Crystal, System, Method, Remark, net per-cycle Rh growth at 300 °C [atoms/nm²], net per-cycle Rh growth at 400 °C [atoms/nm²]
"thermal ALD of Rh on Rh(111) using sequential pulses of CpRh(cod), O2 and NH3", "doses: 10 Pa for 2 s then 100 Pa for 10 s then 100 Pa for 10 s, with 5 s purges, cod: 1,5-cyclooctadiene", a mean-field microkinetic model on optB88-vdW//rev-vdW-DF2 (worse than guessing on published processes), "this model missed its lab check; the model has no sink for the precursor's carbon, so any that stays limits growth; self-limited growth", 1.8, 1.4